Simulation summary

| crystal | space group | system | theory | remark | result |
|---|---|---|---|---|---|
| EuCoGe3 | I4mm | antimony incorporated on the germanium sublattice (Sb_Ge) (6-fold site), 1 of 15 replaced | PBEsol | - | substitution energy 0.32 eV |
| Sr2ScPd7P3 | I-4m2 | barium incorporated on the strontium sublattice (Ba_Sr), 1 of 4 replaced | PET-OMat-S (machine-learned potential) | - | substitution energy 0.54 eV |
| Zr3MoHf2Ta2C4N4 | C2/m | - | optPBE-vdW | doubtful: it includes the strain energy of another functional's geometry | enthalpy of formation -1.20 eV/atom |
| Rh3NiAl6 | P3m1 | (11-20) surface, 8.2 Å film | vdW-DF2 | doubtful: it includes the strain energy of another functional's geometry | specific surface energy 1.16 J m-2 |
| NbAsSe5 | - | sheet | r²SCAN | - | a 3.602 angstrom; length of lattice vector b 11.01 angstrom; thickness t measured between outermost atomic centres 7.554 angstrom |
| CsCdTlCl6 | P312 | - | r2SCAN+D3(BJ)-ATM | - | average electron effective mass 1.21 m0 |
| Hf2ZrSnSe8 | P3m1 | indium incorporated on the tin sublattice (In_Sn), 1 of 4 replaced | r2SCAN+D3(BJ) | - | a 3.777 angstrom; cell parameter along the c axis 24.83 angstrom; mean dopant–neighbour distance over the 6 closest atoms 2.733 angstrom; per-atom volume change ΔV/V_0 -0.238 % |
| cesium plutonyl chloride | C2/m | (001) slab, 17.7 Å thin film | LDA+U | - | maximum local spin moment 1.714 μ_B |
| V8Ru | I4/mmm | - | PBEsol | without LO-TO splitting | maximum zone-center phonon frequency (no LO-TO splitting) 312 cm⁻¹ |
| Sr6ZrO8 | Fm-3m | P substituting for O (6-fold site), 12.5% P | HSE06 | - | calculated widest DOS gap near the Fermi level E_F 2.497 eV; calculated energy gap between occupied and unoccupied states 0.714 eV; net spin magnetisation per cell 1 μ_B; maximum local spin moment 0.346 μ_B |
| Cu2In2TeSeS2 | P1 | - | PET-OMat-S+D3(BJ) (machine-learned potential) | - | G_VRH 20.45 GPa; Hill Young's modulus E_H 55.12 GPa; highest zone-center phonon frequency of the computed cell 324.9 cm⁻¹; E_mix (ref. CuInSeS and CuInTeS, both P1) 3.928 meV/atom; Poisson's ratio (Voigt–Reuss–Hill average) 0.348; polycrystalline longitudinal sound velocity 3.998 km s⁻¹ |
| Cs2PbF6 | P-3m1 | - | PET-MAD-S 1.6 (machine-learned potential) | - | G_VRH 11.83 GPa; Hill Young's modulus E_H 30.00 GPa; elastic constant C11 42.50 GPa; elastic constant C12 16.85 GPa; elastic constant C13 14.93 GPa; elastic constant C33 24.17 GPa |